Computed values

dissociation step *Al(C₂H₅)₃ → *Al(C₂H₅)₂ + *C₂H₅ on the (110) facet of CoAl terminated by both Al and Co / harmonic transition-state theory on RPBE//rev-vdW-DF2 (remark: no saddle, as the path falls straight to the products) / log10 of the forward rate constant in s⁻¹ at 200 °C: 11.8 / log10 of the forward rate constant in s⁻¹ at 300 °C: 11.8 / log10 of the forward rate constant in s⁻¹ at 400 °C: 11.9 / base-10 logarithm of the per-site reverse rate constant in s⁻¹ at 300 °C and unit coverages: 7.9 / base-10 logarithm of the reactive sticking coefficient at 300 °C: -4.9
phosphosilicate glass with one P to eight Si (modelled as Si32P4O74), reaction Si-O + HBr → Si-Br + H-O of one molecule with one Si-O bond, at one 1.63 Å bond picked for a low transition state, with the attacked Si bonded to 4 O, and the leaving O to 2 Si at an angle of 127° to the bond, in the product / r2SCAN+rVV10 (remark: the glass is a bond-switching model) / net Bader charge of the silicon atom under attack: 3.14 e / Bader effective charge of the departing O atom: -1.46 e / net Bader charge on the reacting molecule's Br: -0.67 e / net Bader charge on the transferring H: 0.64 e
Al₇BN₈ (space group Cm), Mg atom occupying a B lattice site (MgB), an ordered alloy / r2SCAN with HSE06 band edges + a polaron self-interaction correction (remark: the host's gap may be too narrow; this method missed its lab check) / E(0/-) - E_VBM: 0.77 eV / E_CBM - E(0/-): 4.31 eV
4H-SiC(0001), with one OH on each top Si atom, reaction O-H* + Hf(NMe2)4 → O-Hf(NMe2)3* + HNMe2 (first ligand exchange), 0.98 nm² cell / ωB97M-V//r2SCAN+rVV10 (remark: r2SCAN+rVV10 missed its lab check on barriers; a barrierless path may exist; a lower path may exist; includes a rearrangement after desorption; on the hexagonally stacked one of this polytype's two terraces) / ΔE‡_overall, largest rise from any state to a subsequent one, desorption step included: 0.21 eV
amorphous HfO₂ with 6.7 OH groups/nm², F atom (bonded to Hf of the surface) of reacted ClF3 (split into ClF (with no bond to the surface) and 2 × F (on Hf)), coverage 0.84 per nm² / r2SCAN ΔSCF on r2SCAN+rVV10 geometries (remark: not checked against measurements; one small patch, and a learned potential made the glass; other products may be lower) / F 1s core-level shift vs. the mean of the non-equivalent Cl-bonded F sites in gaseous ClF₃: -4.94 eV / initial-state part of the F 1s shift (relative to F bonded to Cl in gaseous ClF3, the mean over its unlike such atoms): -3.44 eV / final-state (screening) part of the F 1s shift (relative to F bonded to Cl in gaseous ClF3, the mean over its unlike such atoms): -1.50 eV
the gas-phase reaction WCl5 + SiH3OSiOSiH3 → W(SiCl(OSiH3)2)Cl4, second reactant: a molecular model of a twofold Si, which is a silylene; surface modeled: silica / ωB97X-D3(BJ) (remark: the new group bends back onto the metal, which a surface may not allow; the bond is only partly broken in the product) / W–Cl distance in the product (broken bond): 2.73 Å / BO_Mayer(W–Cl) of the broken bond in the product: 0.34 / W-Si distance in the product (new bond): 2.49 Å / Mayer bond order (MBO) of the newly formed W–Si bond in the product: 0.88 / Si-Cl distance in the product (new bond): 2.11 Å / Mayer bond order (MBO) of the newly formed Si–Cl bond in the product: 0.93
a shorted capacitor of wurtzite GaN (0001) between Hf-ended HfN(111) electrodes, 8 cation planes thick, rock-salt HfN strained to fit the film, single domain, planes counted from the interface that the polarization points away from / r2SCAN+rVV10 (remark: not checked against measurements; an interface reacted) / local density of states at the Fermi energy in cation plane 1: 0.10 per eV per cation / local density of states at the Fermi energy in cation plane 2: 0.011 per eV per cation / local density of states at the Fermi energy in cation plane 3: 0.0013 per eV per cation / local density of states at the Fermi energy in cation plane 4: 0.00037 per eV per cation / local density of states at the Fermi energy in cation plane 5: 0.00091 per eV per cation / local density of states at the Fermi energy in cation plane 6: 0.0047 per eV per cation
copper (Cu) (space group Fm-3m), Cl-S pair (Cl on Cu's site and S on Cu's site), 108-site supercell, 4.62 Å apart, on lattice sites 4.37 Å apart, sharing 2 host neighbours / RPBE on rescaled r2SCAN geometries (remark: the same calculation in r2SCAN missed its lab check on indium's pairs in Cu and Ag; the interaction reaches far, so further shells and periodic images may matter) / E_b (positive if bound): -0.060 eV
antipolar Pbca Hf₀.₅Zr₀.₅O₂ co-doped with 6.25% La on the cation sublattice and 3.12% F on the anion sublattice, stress-free, one quasi-random Hf15Zr15La2O62F2 cell / DFT-r2SCAN (remark: not checked against measurements) / total energy relative to the ferroelectric orthorhombic phase (Pca21): -5.2 meV per formula unit
a 5-layer stack of WS2 in AbA CaC AbA BcB CbC stacking, sites lettered from the bottom, anions in capitals / rev-vdW-DF2 (remark: not checked against measurements) / in-plane lattice constant held at the single-layer value: 3.170 Å / interlayer binding energy per interface: 22.63 meV/Å² / potential step ΔV (upper minus lower vacuum): -61.3 mV / 2D polarization P_z (+z upward, normal to the layers): -0.543 pC/m
H₃O⁺-assisted cleavage of the Si–O bond by HF in water for the SiF₃-OSi(OSiH₃)₃ cluster model of SiO₂, 3 further explicit waters, etchant at 1 mol/L, its parts already together, associative path / ωB97M-V/SMD//B3LYP-D4 (remark: this method missed its lab check; in ωB97M-V/SMD it lies below a neighboring minimum, so is no barrier from that side) / ΔG(TS3, H transfer) vs. separated reactants at 25 °C: 19.7 kJ/mol
the gas-phase abstraction Ni(dmap)2 + H → Ni(CH3N(CH3)CHCH(CH3)O)(dmap) + H2, dmap: 1-dimethylamino-2-propoxide / transition-state theory with Eckart tunneling on ωB97M-V//ωB97X-D3(BJ) (remark: not checked against measurements; spin-contaminated) / log10 of the reaction efficiency k/k_coll at 100 °C in the high-pressure limit: -5.8 / log10 of the reaction efficiency k/k_coll at 200 °C in the high-pressure limit: -5.0 / log10 of the reaction efficiency k/k_coll at 300 °C in the high-pressure limit: -4.5 / log10 of the reaction efficiency k/k_coll at 400 °C in the high-pressure limit: -4.1
H/TiN(100) (single adatom, bare surface) / r2SCAN+rVV10 / minimum adatom–Ti distance in the ground-state adsorption geometry: 1.76 Å / Δz from the clean surface's topmost atom, at the most stable binding site: 1.84 Å / Bader charge at the preferred adsorption site: -0.53 e / magnitude of the adatom's Hirshfeld magnetic moment (spin only) at the lowest-energy site: 0.00 μB
bare W(110) versus amorphous SiO2 with 4.1 OH per nm², initial uptake of (tert-butylimido)tris(dimethylamido)tantalum after the inhibitor aniline (100 Pa; a layer with a one-molecule gap in each cell wherever it stays), precursor at 10 Pa / transition-state theory on rev-vdW-DF2//r2SCAN+rVV10 (no better than guessing on published processes) (remark: this method missed its lab check on sticking probabilities; first steps on ideal surfaces, not a film's selectivity; one patch of a glass that a learned potential made; the limits are for a further step that takes 1 s or no time; the slab has a lower form; this approach missed its lab check on selectivity; uptake on W(110) may be too high) / lower limit of log10 of the uptake-rate ratio W(110)/SiO₂ at 250 °C: -4.7 / lower limit of log10 of the uptake-rate ratio W(110)/SiO₂ at 350 °C: -7.5 / upper limit of log10 of the uptake rate on W(110) over that on SiO₂ at 250 °C: 0.0 / upper limit of log10 of the uptake rate on W(110) over that on SiO₂ at 350 °C: 0.1
wurtzite zinc oxide, Al atom occupying a Zn lattice site (AlZn), charge +1, no free-carrier scattering, 1e20 defects/cm³ / r2SCAN + T-matrix and Boltzmann transport (remark: this method missed its lab check on dopants that give free carriers; the longest shear waves are probably too slow) / mode-averaged phonon scattering rate at 0.5 THz due solely to defect-induced mass disorder: 0.0042 ns⁻¹ / mode-averaged phonon scattering rate at 1 THz due solely to defect-induced mass disorder: 0.060 ns⁻¹
the reaction Mo(NH3)Br4* → Mo(NH2)Br4* + H* on Mo/N-terminated β-Mo2N(001) / harmonic transition-state theory on optB88-vdW//rev-vdW-DF2 (remark: the same calculation in rev-vdW-DF2 missed its lab check on barriers) / log10 of the forward rate constant in s⁻¹ at 200 °C: 0.5 / log10 of the forward rate constant in s⁻¹ at 300 °C: 2.5 / log10 of the forward rate constant in s⁻¹ at 400 °C: 4.0 / base-10 logarithm of the per-site reverse rate constant in s⁻¹ at 300 °C and unit coverages: 0.0
Ti(C₂H₄)(CH₃)Cl₂* → Ti(CH₃)Cl₂* + C₂H₄* on Al-terminated γ-TiAl(110) / r2SCAN+rVV10//rev-vdW-DF2 (remark: the same calculation in rev-vdW-DF2 missed its lab check; the slab's lower magnetic state isn't used) / energy barrier for the surface reaction from the adsorbed initial state: 0.72 eV
hydrogenated amorphous silicon carbon nitride (SiCN:H) with 21 at.% H (model composition Si₄₆N₃₂C₂₆H₂₈), one He atom, at one cell's lowest site, centred 2.52 Å from the nearest atom of the undisturbed glass, closest contact He to H 2.52 Å / r2SCAN+rVV10 (remark: not checked against measurements; the glass is a bond-switching model) / E(host + dissolved gas) − E(host) − E(free gas): -0.02 eV / zero-point energy correction to the solution energy: 0.02 eV
Ir/1T-PtS₂ monolayer with one upper-face S monovacancy (one Ir atom, no substrate) / r2SCAN+rVV10 (remark: this method missed its lab check) / E_sheet + E_free atom − E_sheet+atom at the most stable site: 5.49 eV / transition-state energy for penetration relative to the free atom: -3.15 eV / relative energy of the deepest site (zero: Ir atom in its bulk): 2.10 eV / transition-state energy of through-layer migration, bulk iridium as reference: 4.43 eV / energy relative to an adatom on the pristine sheet at its deepest site: -1.93 eV / transition-state energy of through-layer migration, adatom on the pristine layer as reference: 0.41 eV
NH₂/NH-terminated amorphous Si₃N₄ (4.3 NH₂/nm², 4.3 NH/nm²), reaction Mo(cht)(CO)3 → Mo(cht)(CO)2* + CO (Mo(cht)(CO)3 = tricarbonyl(cycloheptatriene)molybdenum), 1.16 nm² cell, gas at 10 Pa / transition-state theory on rev-vdW-DF2//r2SCAN+rVV10 (remark: this method missed its lab check on sticking probabilities; its edge-sharing tetrahedra may be unusually reactive; one patch of a glass that a learned potential made; the slab has a lower form) / log10(r_net / s⁻¹) per site at 150 °C, competing reactions neglected: -11.2 / log10(r_net / s⁻¹) per site at 250 °C, competing reactions neglected: -9.4 / log10(r_net / s⁻¹) per site at 350 °C, competing reactions neglected: -8.1 / log10(r_net / s⁻¹) per site at 450 °C, competing reactions neglected: -7.2
the gas-phase dissociative electron attachment e⁻ + PMe2(NHMe) → PMe2⁻ + NHMe / B2GP-PLYP-D3(BJ)//ωB97X-D3(BJ) (remark: not checked against measurements) / minimum energy thermochemically required for the reaction at 0 K: 2.63 eV
Pt5Ga3 (space group Cmmm), r2SCAN structure, axes c < a < b / r2SCAN + Boltzmann transport with a constant mean free path (remark: this method missed its lab check; the lattice has imaginary phonons at 295 K in one or more functionals; so anisotropic that a polycrystal's value can lie far from the mean) / ordinary low-field Hall coefficient R_H for B ∥ a at 295 K (negative for electrons): -3.67 ×10⁻¹⁰ m³/C / normal Hall coefficient at 295 K (low field along b, negative for n-type conduction): -2.85 ×10⁻¹⁰ m³/C / R_H (ordinary, B → 0, B ∥ c, T = 295 K, negative if electron-like): -2.05 ×10⁻¹⁰ m³/C / ordinary Hall coefficient R_0 in the weak-field limit at 295 K, averaged over directions (negative for electron-like carriers): -2.85 ×10⁻¹⁰ m³/C
a-InGaZnO₄ at a low density of 4.75 g/cm³, Ga atom (neighbours O at 1.83, 1.89 and 1.96 Å; H at 1.57 Å; nearest metal Ga at 3.00 Å; 1.57 Å from the defect) at an O vacancy holding two H (charge +2; as one H on metal and a hydroxyl; the missing O was bonded to 1 Ga and 2 Zn; nearest metals Ga at 1.8 Å, Zn at 2.5 Å, Zn at 2.8 Å, In at 3.1 Å and Ga at 3.7 Å) / HSE06 ΔSCF on r2SCAN geometries (remark: not checked against measurements; a learned potential made the glass; without the cell's charged background, about 0.2 eV higher per unit of positive charge) / Ga 2p core-level binding energy shift relative to the Ga average in the defect-free film: 1.27 eV
self-trapped holes (a peroxide at charge +2) in amorphous In2O3, on atoms within a few Å of an O site at the top of the valence band, originally bonded to In at 2.03 Å, In at 2.07 Å, In at 2.07 Å / HISS (remark: a learned potential made the glass; not checked against measurements, and a related check on crystals missed; a single hole may be bound too weakly; one site in one model) / effective electron correlation energy (U): -1.00 eV